When a substitutional Pd impurity at the Ag site in intermetallic LaY4Ag (space group P4/mmm) (1/4 substitution) is calculated with GGA-PBEsol, the density of states within about 0.4 eV of the Fermi level is 1.391 states/eV per atom.

When a neutral vacant Se site (site 2 of 2) in Ge7S2Se2Te3 (space group Cm) (56-atom supercell, referenced to the pure elements) is calculated with GGA-PBEsol, the formation energy is 2.6 eV.

When the (101) surface of CaRhSi (space group P4/nmm) (14.0 Å film) is calculated with GGA-PBEsol, the work function is 4.2 eV.

We ran PET-OMat-S (machine-learned potential) on intermetallic Sc2Mn3Al (space group R-3m) and found that its elastic constant C44 is 56.50 GPa, its Poisson's ratio (Hill average) is 0.290, its longitudinal speed of sound in a polycrystal is 5.952 km/s, its transverse speed of sound in a polycrystal is 3.237 km/s and its elastic Debye temperature is 437.4 K.

When Ge substituting for Sn in Ag5InSn (space group P4/mmm) (1 in 4) is calculated with r2SCAN+D3(BJ)-ATM (remark: doubtful), the substitution energy is 0.4 eV.

When a neutral Ni-on-Ru antisite (site 2 of 3) in Nb2Ru3Ni3Al4 (space group P1) (36-atom cell) is calculated with optB86b-vdW, the density of states within about 0.4 eV of the Fermi level is 0.597 states/eV per atom.

When a (110) thin film of magnesium metagermanate (approximately 8 Å thick, with Se on the outermost O sites) is calculated with LDA, the computed band gap is 0.0 eV.

When magnesium vanadium chromium oxide (Mg6VCrO8) (space group P4/mmm) is calculated with r²SCAN, the density of states within about 0.4 eV of the Fermi level is 0.064 states/eV per atom, the spin polarisation near the Fermi level is 98.40 % and the largest spin moment on one atom is 3.375 μB.